At the LAK on r2SCAN geometries level, an In atom (neighbours O at 2.06, 2.08 and 2.08 Å; nearest metal Zn at 3.07 Å; 1.89 Å from the defect) with the most spin in its sphere at an O vacancy with one H 3.6 Å away (charge 0; as H on metal; the missing O was bonded to 2 In and 2 Zn; the metals nearest to the vacant site are In at 1.9 Å, In at 2.2 Å, Zn at 2.3 Å, Zn at 2.5 Å and In at 3.5 Å) in amorphous In-Ga-Zn-O (In:Ga:Zn = 1:1:4) (remark: not checked against measurements; a learned potential made the glass; it may ionize in a larger cell; the isotropic part lacks core polarization; this form is never the stable one in HSE06) shows a ¹¹⁵In isotropic hyperfine coupling constant of 2395 MHz, an A_min(¹¹⁵In) (hyperfine principal value of smallest magnitude) of 2308 MHz, a ¹¹⁵In hyperfine interaction along the principal axis of second-strongest coupling of 2312 MHz and a ¹¹⁵In A-tensor principal value (largest by absolute value) of 2564 MHz.
According to HSE06 on r2SCAN geometries, an In atom (neighbours O at 2.09, 2.09, 2.11, 2.15 and 2.29 Å; nearest metal Zn at 3.10 Å; 4.93 Å from the defect) at an O vacancy holding one H (charge 0; as H on metal; the missing O was bonded to 3 In; nearest metals In at 2.0 Å, In at 2.2 Å, In at 2.3 Å, Zn at 3.1 Å and In at 3.1 Å) in amorphous InGaZnO4 (remark: not checked against measurements; a learned potential made the glass; the structure isn't a minimum in HSE06; it may ionize in a larger cell; this method's Ga and In couplings were 30 to 70% too small in two measured radicals; the isotropic part lacks core polarization; this form is never the stable one in HSE06) has a ¹¹⁵In isotropic hyperfine coupling constant of 86.0 MHz, an A_min(¹¹⁵In) (hyperfine principal value of smallest magnitude) of 85.0 MHz, a ¹¹⁵In hyperfine interaction along the principal axis of second-strongest coupling of 85.0 MHz and a ¹¹⁵In A-tensor principal value (largest by absolute value) of 88.0 MHz.